The reaction Hf(NMe2)4 → Hf(NMe2)3* + NMe2* (Hf(NMe2)4 = tetrakis(dimethylamido)hafnium) at a full inhibitor layer of aniline (bound by aniline → C6H6N* + ½ H2; 2.6 per nm²) on bare Mo(110) (1.54 nm² cell, gas at 10 Pa) was studied in transition-state theory on optB88-vdW//r2SCAN+rVV10 (remark: not checked against measurements; from a constrained structure, not a true saddle; the final products' energy is unknown; with estimated vibrations), where its log10 of net reaction events per site per second at 150 °C, disregarding competing reactions equals -32.7, its log10 of net reaction events per site per second at 250 °C, disregarding competing reactions equals -27.6 and its log10 of net reaction events per site per second at 350 °C, disregarding competing reactions equals -24.2.
The reaction O-[C4H12NSi]* + WF6 → O-WF5* + [C4H12NSi]F at a full inhibitor layer of bis(dimethylamino)dimethylsilane (bound by SiMe2(NMe2)2 + H* → SiC4H12N* + C2H7N; 2.1 per nm²) on amorphous SiO2 with 4.1 OH per nm² (1.45 nm² cell, gas at 10 Pa) was studied in transition-state theory on rev-vdW-DF2//r2SCAN+rVV10 (remark: not checked against measurements; one patch of a glass that a learned potential made; the slab has a lower form; with estimated vibrations), where its log10 of net reaction events per site per second at 250 °C, disregarding competing reactions equals -14.5, its log10 of net reaction events per site per second at 400 °C, disregarding competing reactions equals -11.6 and its log10 of net reaction events per site per second at 550 °C, disregarding competing reactions equals -9.6.
The reaction O-H* + HfCl4 → O-HfCl3* + HCl at a full inhibitor layer of bis(dimethylamino)dimethylsilane (bound by SiMe2(NMe2)2 + H* → SiC4H12N* + C2H7N; 2.3 per nm²) on hydroxylated monoclinic ZrO2(-111), with 4.5 bridging OH per nm² (1.33 nm² cell, gas at 10 Pa) was studied in transition-state theory on rev-vdW-DF2//r2SCAN+rVV10 (remark: not checked against measurements; a higher saddle may lie on the way; from a constrained structure, not a true saddle; other bonds change too; the reference layer relaxed to a lower form; the true top may be higher; with estimated vibrations), where its log10 of net reaction events per site per second at 150 °C, disregarding competing reactions equals -31.2, its log10 of net reaction events per site per second at 250 °C, disregarding competing reactions equals -25.3 and its log10 of net reaction events per site per second at 350 °C, disregarding competing reactions equals -21.3.
The reaction Mo(CO)6 → Mo(CO)5* + CO at a full inhibitor layer of butylamine (bound by BuNH2 + OH* → C4H10N* + H2O; 3.6 per nm²), less one molecule per cell, on amorphous Al2O3 film surface with an areal OH density of 7.2/nm² (1.11 nm² cell, gas at 10 Pa) was studied in transition-state theory on optB88-vdW//r2SCAN+rVV10 (remark: not checked against measurements; an unconfirmed saddle; one patch of a glass that a learned potential made; the separated products may be too high; the slab has a lower form; with estimated vibrations), where its log10 of net reaction events per site per second at 150 °C, disregarding competing reactions equals -5.1, its log10 of net reaction events per site per second at 250 °C, disregarding competing reactions equals -3.8 and its log10 of net reaction events per site per second at 350 °C, disregarding competing reactions equals -3.0.
Within transition-state theory on r2SCAN+rVV10, the reaction Hf(NMe2)4 → C8H23HfN4* + H* (by C-H scission; Hf(NMe2)4 = tetrakis(dimethylamido)hafnium) at a full inhibitor layer of 1,2,4-triazole (bound by triazole → C2H3N3*; 3.8 per nm²), less one molecule per cell, on bare Ru(0001) (1.57 nm² cell, gas at 10 Pa) (remark: not checked against measurements; an unconfirmed saddle; assumes that the H is carried off; with estimated vibrations) is found to have a log10 of net reaction events per site per second at 150 °C, disregarding competing reactions of 2.2, a log10 of net reaction events per site per second at 250 °C, disregarding competing reactions of 0.5 and a log10 of net reaction events per site per second at 350 °C, disregarding competing reactions of -0.6.
Within transition-state theory on r2SCAN+rVV10, the reaction Ru(EtCp)2 → C14H17Ru* + H* (by C-H scission, on the surface's metal atoms; Ru(EtCp)2 = bis(ethylcyclopentadienyl)ruthenium) at a full inhibitor layer of hexanethiol (bound by HexSH → C6H13S* + ½ H2; 5.6 per nm²), less one molecule per cell, on clean (100)-oriented TiN surface (1.78 nm² cell, gas at 10 Pa) (remark: not checked against measurements; from a constrained structure, not a true saddle; the final products' energy is unknown; with estimated vibrations) is found to have a log10 of net reaction events per site per second at 150 °C, disregarding competing reactions of -31.2, a log10 of net reaction events per site per second at 250 °C, disregarding competing reactions of -25.4 and a log10 of net reaction events per site per second at 350 °C, disregarding competing reactions of -21.4.
Within transition-state theory on optB88-vdW//r2SCAN+rVV10, the reaction Hf(OiPr)4 → C12H27HfO4* + H* (by C-H scission; Hf(OiPr)4 = tetraisopropoxohafnium) at a full inhibitor layer of aniline (bound by aniline → C6H6N* + ½ H2; 2.0 per nm²) on clean W(110) (1.48 nm² cell, gas at 10 Pa) (remark: not checked against measurements; assumes that the H is carried off; no path to this product was searched; with estimated vibrations) is found to have a log10 of net reaction events per site per second at 150 °C, disregarding competing reactions of -6.0, a log10 of net reaction events per site per second at 250 °C, disregarding competing reactions of -2.3 and a log10 of net reaction events per site per second at 350 °C, disregarding competing reactions of -1.9.
The reaction N-H* + Ru(EtCp)(NC4H4) → N-Ru(EtCp)* + pyrrole (Ru(EtCp)(NC4H4) = (ethylcyclopentadienyl)(pyrrolyl)ruthenium) on non-crystalline Si3N4 with 4.3 surface NH2 and 4.3 surface NH per square nanometer (1.16 nm² cell, gas at 10 Pa) was studied in transition-state theory on rev-vdW-DF2//r2SCAN+rVV10 (remark: this method missed its lab check on sticking probabilities; its edge-sharing tetrahedra may be unusually reactive; one patch of a glass that a learned potential made; the slab has a lower form), where its log10 of net reaction events per site per second at 150 °C, disregarding competing reactions equals -12.9, its log10 of net reaction events per site per second at 250 °C, disregarding competing reactions equals -9.7, its log10 of net reaction events per site per second at 350 °C, disregarding competing reactions equals -7.6 and its log10 of net reaction events per site per second at 450 °C, disregarding competing reactions equals -6.0.
Within transition-state theory on r2SCAN+rVV10, the reaction O-H* + HfCp2Me2 → O-Hf(C5H5)2Me* + CH4 (HfCp2Me2 = bis(cyclopentadienyl)dimethylhafnium) at a full inhibitor layer of trimethoxy(propyl)silane (bound by Si(nPr)(OMe)3 + H* → SiC5H13O2* + CH4O; 2.5 per nm²) on amorphous HfO2 with 6.7 OH per nm² (1.19 nm² cell, gas at 10 Pa) (remark: not checked against measurements; from a constrained structure, not a true saddle; one patch of a glass that a learned potential made; the final products' energy is unknown; with estimated vibrations) is found to have a log10 of net reaction events per site per second at 150 °C, disregarding competing reactions of -38.9, a log10 of net reaction events per site per second at 250 °C, disregarding competing reactions of -32.0 and a log10 of net reaction events per site per second at 350 °C, disregarding competing reactions of -27.3.
The reaction O-H* + MoCl5 → O-MoCl4* + HCl at a full inhibitor layer of butanethiol (bound by BuSH + OH* → C4H9S* + H2O; 2.7 per nm²), less one molecule per cell, on amorphous TiO2 with 4.1 OH per nm² (1.46 nm² cell, gas at 10 Pa) was studied in transition-state theory on optB88-vdW//r2SCAN+rVV10 (remark: not checked against measurements; from a constrained structure, not a true saddle; one patch of a glass that a learned potential made; other bonds change too; the separated products may be too high; the true top may be higher; with estimated vibrations), where its log10 of net reaction events per site per second at 250 °C, disregarding competing reactions equals -0.4, its log10 of net reaction events per site per second at 400 °C, disregarding competing reactions equals 1.0 and its log10 of net reaction events per site per second at 550 °C, disregarding competing reactions equals 0.6.
The reaction Hf(NMe2)4 → Hf(NMe2)3* + NMe2* (Hf(NMe2)4 = tetrakis(dimethylamido)hafnium) at a full inhibitor layer of ethanol (bound by EtOH + OH* → C2H5O* + H2O; 5.6 per nm²), less one molecule per cell, on Cu2O(100) with 5.6 bridging OH/nm² (model of native copper oxide) (1.43 nm² cell, gas at 10 Pa) was studied in transition-state theory on HSE06-D3(BJ)//r2SCAN+rVV10 (remark: not checked against measurements; an unconfirmed saddle; other bonds change too; the product can fall back, so it assumes a further step that takes 1 s; with estimated vibrations), where its log10 of net reaction events per site per second at 150 °C, disregarding competing reactions equals -29.5, its log10 of net reaction events per site per second at 250 °C, disregarding competing reactions equals -27.6 and its log10 of net reaction events per site per second at 350 °C, disregarding competing reactions equals -26.3.
Within transition-state theory on rev-vdW-DF2//r2SCAN+rVV10, the reaction [C2H3O2]* + Ru(EtCp)2 → EtCp* + [C2H3O2]Ru(EtCp)* (Ru(EtCp)2 = bis(ethylcyclopentadienyl)ruthenium) at a full inhibitor layer of acetic acid (bound by AcOH → C2H3O2* + ½ H2; 6.7 per nm²) on clean Cu(111) (1.48 nm² cell, gas at 10 Pa) (remark: not checked against measurements; a surface atom is drawn up, over an unknown barrier; from a constrained structure, not a true saddle; the final products' energy is unknown; with estimated vibrations) is found to have a log10 of net reaction events per site per second at 150 °C, disregarding competing reactions of -48.7, a log10 of net reaction events per site per second at 250 °C, disregarding competing reactions of -39.5 and a log10 of net reaction events per site per second at 350 °C, disregarding competing reactions of -33.2.